Calculations on a surface O atom (bonded to Si, and to Mn of the adsorbate; 0.4 Å below the adsorbate-free surface's top heavy atom) beside the adsorbed product of the step O-Mn(EtCp)* + H2O → O-Mn(OH)* + EtCpH (earlier: Mn(EtCp)2 binds at O-H and loses EtCp as EtCpH) on (101) surface of α-cristobalite SiO2 with a single-silanol density of 4.9 nm⁻² (surface concentration Γ = 0.61 nm⁻²) with r2SCAN+rVV10 (remark: the product may have lower forms) yield a bond length O-Si of 1.59 Å and a bond length O-Mn (to the adsorbate) of 1.87 Å.